| Crystal | Space group | Case | Theory | Effective mass of electrons [m_0] |
|---|---|---|---|---|
| SnMgSSe | Pmm2, orthorhombic | constrained to the PbMgSSe lattice | GGA-PBE | 0.47 |